Simulation summary

* (110) In₃Ga₂Sn₂ surface (space group #12), 9.1-Å-thick slab: hybrid DFT (HSE06) (remark: doubtful: it includes the strain energy of another functional's geometry) surface energy σ 0.39 J m-2
* LaRh₃ (space group #12), platinum atom occupying a rhodium lattice site (site 3 of 3), 1 out of 27: hybrid DFT (HSE06) DOS within ~0.4 eV of E_F 0.640 states/eV per atom
* CrCoGe (space group #194), aluminum atom occupying a germanium lattice site, 1 out of 12: DFT (r2SCAN) DOS within ~0.4 eV of E_F 0.567 states/eV per atom, spin polarization P close to the Fermi level 24.55 %, net spin magnetization integrated over the cell 39.59 Bohr magnetons, maximum spin magnetic moment on a single atom 2.898 Bohr magnetons
* YScN₂ (space group #141): DFT (LDA) volume per atom 12.5 Å³ per atom
* MnCo2Al3 (space group P4/mmm), neutral Al-on-Mn antisite, 24-atom cell: DFT-PBEsol average outward displacement of the defect's nearest neighbors 0.033 Å, max. displacement of host atoms 0.064 Å
* TiMoC (space group #160), neutral vacant titanium site (site 1 of 2), 24-atom host supercell, chemical potentials taken from the elemental phases: TPSS (remark: doubtful: it includes the strain energy of another functional's geometry) E_f 4.28 eV
* ordered MgSnP₁.₅As₀.₅ (space group #5), germanium atom occupying a phosphorus lattice site (site 1 of 2), 1 out of 12: DFT (LDA) theoretical largest spacing between adjacent energy levels near the Fermi level 0.501 eV, theoretical HOMO-LUMO gap 0.000 eV
* NbCo₅ (space group #216): PBEsol+DMFT highest long-lived on-site d-electron moment in the paramagnetic (PM) phase 1.380 Bohr magnetons, largest instantaneous d-shell magnetic moment 1.781 Bohr magnetons
* ordered Li₂Si₀.₅Ge₀.₅S₃ (space group #8): DD-RSH-CAM theoretical band gap 3.11 eV
* TaRuCo (space group #194), neutral vacant tantalum site, 36-atom host supercell, chemical potentials taken from the elemental phases: AM05 (remark: doubtful: it includes the strain energy of another functional's geometry) E_f 3.36 eV
* double perovskite Ba₂CoMoO₆, tungsten atom occupying a molybdenum lattice site, 1 out of 4: DFT (r2SCAN) (remark: doubtful: the cells may differ in a second way, such as a distortion that only some of them made, so their differences needn't come from the stated change) substitutional energy -1.30 eV
* (100) D022 VPd₃ surface (space group #139), 5.7-Å-thick slab: DFT (r2SCAN) (remark: not the ground state) magnetization M 0.51 μB/atom